Calculated properties

Q: What does r2SCAN give for In3 Te4 (R-3m)?
A: The N(E) within ~0.2 eV of EF is 0.192 states/eV per atom.

Q: What does LDA give for Ni1 Si3 Ta1 Ti1 (Amm2)?
A: The N(E) within ~0.2 eV of EF is 0.596 states/eV per atom.

Q: What does r2SCAN give for Zr4N3 (R3m) (-1.6% biaxial strain in the (0001) plane)?
A: The ε⊥ (normal to the (0001) plane) is 0.987 %.

Q: What does PBEsol give for N1 Nb1 Ti3 (Pm-3m) (on the lattice of Hf3NbN)?
A: The bulk modulus K is 77 GPa.

Q: What does HSE06 give for elpasolite Cs2KGaF6 (+1% uniaxial strain along [001])?
A: The density is 4.334 g/cc, the mean nearest-neighbour (NN) spacing is 2.246 Å, the minimum first-shell distance around Ga is 1.914 Å, the largest Ga–ligand distance in the first coordination shell is 1.922 Å and the ⟨ε⊥⟩ is -0.243 %.

Task: estimate the r2SCAN result for ordered ZrPtSi0.25Ge0.75 (Pm).
Answer: V/N 16.9 Å³/atom

Task: estimate the PBEsol result for TaNb2VO10 (Cm) (at 8 GPa).
Answer: V/N 11.7 Å³/atom

Task: estimate the MACE-MPA-0 (machine-learned potential) result for InYTe2 (Cccm) (remark: without LO-TO splitting).
Answer: highest phonon wavenumber at q = 0 (without LO–TO splitting) 134 cm-1

Task: estimate the SevenNet-l3i5 (machine-learned potential) result for Ag1 La1 O8 S1 Se1 (P3m1).
Answer: formation energy per atom -1.48 eV atom⁻¹

Task: estimate the r2SCAN result for RbAlSe2O8 (P-3m1).
Answer: formation energy per atom -1.48 eV atom⁻¹

Q: What does PBEsol give for Cu1 Eu1 F1 S1 (P4/nmm)?
A: The formation energy per atom is -2.09 eV atom⁻¹.

Experiment gives unstrained ZnO (P63mc) a hole mass of 0.59 m_e (overall value).
Q: What does HSE06 give for B1 zinc oxide (-1.5% uniaxial strain along [111], other dimensions held) (remark: doubtful)?
A: The direction-averaged hole mass mh (harmonic mean) is 0.736 m0.

Task: estimate the GW (G0W0@HSE06) result for K1 O1 Tl1 (C2/m) (+1.6% uniaxial strain along [100]).
Answer: computed minimum vertical band gap 2.968 eV

Q: What does HSE06 give for Ir1 Rb1 S2 (P-3m1)?
A: The bulk modulus K is 78 GPa.

Q: What does HSE06 give for Au1 Cl1 I2 Na4 (P-1)?
A: The computed band-gap energy is 2.74 eV.

Task: estimate the AM05 result for Na2AlH5 (P4/mmm).
Answer: direction-averaged hole mass mh (harmonic mean) 0.942 m0